First-principles data

silicon, substitutional S dopant next to a substitutional Pt dopant, charge +1, spin 1/2, about C1 symmetry, nucleus: Pt with 3 Si at 2.33 to 2.35 Å and 1 S at 2.45 Å, part of the defect and with the most spin / PBEsol on HSE06 geometries (remark: transition-metal guests' couplings missed their lab check; the orbital term is left out, and may be large) / anisotropic ¹⁹⁵Pt hyperfine coupling constant b (A∥ = a + 2b): 181 MHz
aluminum nitride, Pt replacing Al, charge 0, spin 3/2, about C3v symmetry, nucleus: Pt with 4 N at 2.09 to 2.10 Å, part of the defect and with the most spin / r²SCAN on HSE06 geometries (remark: transition-metal guests' couplings missed their lab check; the orbital term is left out, and may be large; in a test radical the isotropic part was over 25% off the all-electron value) / anisotropic ¹⁹⁵Pt hyperfine coupling constant b (A∥ = a + 2b): -5.85 MHz